DFT results

formula & system & functional & remark & migration barrier along the easiest direction, referenced to bulk [eV] \\
\hline
diffusion of the Si self-interstitial along the coincidence interface of B20 CoSi(001) with Ru(0001) & matched at 5:15 surface cells, rotated by 11.6°, Ru strained by 2.5% and -1.4% & PBEsol & the same calculation in r2SCAN missed its lab check; an idealized interface; not relaxed in its magnetic state; the defect's lowest form includes an antisite, and might come apart; the interface was relaxed in a higher electronic state & 1.08 \\